Simulation summary

compound; space group; system; method; remark; result; observed
Hf3ZrS8; C2/m, No. 12; -; PBE+D3(BJ); doubtful; m_e* 0.55 mₑ; -
WMoO6; P2_1, No. 4; -; SCAN; doubtful; m_e* 0.51 mₑ; -
Li2NiH4; I4/mmm, No. 139; -; GW (G0W0 from PBE); -; calculated lowest direct bandgap 1.755 eV; -
Sn2MgO3; P4/nmm, No. 129; -1.5% equibiaxial strain in (001); rev-vdW-DF2; -; V/N 17.3 Å3/atom; -
AlScSi2O7; C2, No. 5; -; SevenNet-0 (machine-learned potential); -; formation enthalpy -3.03 eV/atom; -
D023 zirconium trialuminide; I4/mmm, No. 139; -; PBEsol; -; electronic DOS in a window of about ±0.2 eV centered on the Fermi energy 0.273 states/eV per atom; -
cubic cadmium monosulfide; F-43m, No. 216; +1.5% axial strain along [111] at fixed cross-section; Stillinger-Weber (force field); -; "strain energy 2.114 meV per atom; applied uniaxial stress (σ > 0 for tension) 1.805 GPa"; -
LaLuO3; C2/m; -; MACE-MPA-0+D3(BJ) (machine-learned potential); -; formation enthalpy -3.73 eV/atom; -
GeO2 (germanium(IV) oxide); P2_13, No. 198; -; LDA; -; calculated electronic band gap 3.38 eV; GeO2 (rutile, P42/mnm): band gap = 4.6 eV
Sc7AlN8; C2/m, No. 12; uniaxially strained by +1.2% along [100]; PBEsol; -; "lattice parameter a 13.84 Å; cell parameter along the b axis 3.123 Å; lattice constant c 10.40 Å; D_calc 4.306 g/cm3; mean distance to the closest neighbouring atom 2.193 Å; minimum first-shell distance around Sc 2.192 Å"; -
B1 lead monosulfide; -; -; HSE06; -; calculated lowest direct bandgap 0.947 eV; smallest direct gap = 0.41 eV (rocksalt, 300 K)
Na2ScBiSb; P4/nmm; +1.6% biaxial strain in the (001) plane; PBEsol; -; lattice strain perpendicular to the (001) planes -0.977 %; -
KMgYN2; P-4m2, No. 115; -; revPBE+SOC; -; calculated electronic band gap 1.22 eV; -
NbWO4; Cmmm, No. 65; +2.4% equibiaxial strain in (001); PET-MAD-S 1.6 (machine-learned potential); -; "strain energy 22.63 meV per atom; average in-plane normal stress (+ tensile, − compressive) 12.88 GPa"; -
Ge2SiC; P-4m2, No. 115; +1% equibiaxial strain in (100); optB86b-vdW; -; "electronic DOS in a window of about ±0.2 eV centered on the Fermi energy 0.070 states/eV per atom; strain energy 2.310 meV per atom; average in-plane normal stress (+ tensile, − compressive) 2.271 GPa"; -
Au2Cu2In3Sn; Pmm2, No. 25; +2% equibiaxial strain in (010); r2SCAN; -; average in-plane normal stress (+ tensile, − compressive) 0.521 GPa; -